Simulation summary

According to HSE06 on r²SCAN geometries, an O atom (bonded to 2 In and 1 Ga; 3.13 Å from the defect) at an O vacancy (charge 0; the missing O was bonded to 1 In, 1 Ga and 1 Zn; nearest metals Ga at 1.5 Å, In at 1.7 Å, Zn at 2.0 Å, Ga at 3.1 Å and Zn at 3.5 Å) in amorphous multicomponent oxide with In, Ga and Zn cations in a mole ratio of 2:1:1 (remark: such values missed their lab check; a learned potential made the glass) has a quadrupole coupling C_Q of ¹⁷O of 4.75 MHz.

At the r²SCAN+rVV10 level, a single iridium adatom on cobalt (0001) subjected to 1.5% in-plane biaxial compression (remark: not checked against measurements) shows a hopping diffusion barrier in the easiest direction of 0.037 eV.

According to HSE06 ΔSCF, an O atom (bonded to 3 Hf at 2.00 to 2.08 Å; 2.4 Å from the defect's centre; 5.1 Å into the amorphous HfO2 from the interface) at an O vacancy (charge 0; 5.5 Å into the amorphous HfO2 from the interface) in a stack of non-crystalline HfO2 layer over a non-crystalline SiO2 underlayer (remark: atoms' shifts narrowly missed their lab check; one small model of the interface) has a core-level O 1s binding-energy shift (relative to the mean line inside the amorphous HfO2 without the defect) of -0.04 eV.

According to HSE06 (partly with r²SCAN force constants) + T-matrix and Boltzmann transport, Co on Al's site in wurtzite AlN [P63mc] (neutral, 4 unpaired electrons, 1e20 defects/cm³, averaged over directions) (remark: the same calculation in r2SCAN missed its lab check; leaves out scattering by the defect's spin or reorientation) has a lattice thermal conductivity at 200 K of 271 W/(m K), a lattice thermal conductivity at 400 K of 132 W/(m K) and a lattice thermal conductivity at 600 K of 90.1 W/(m K).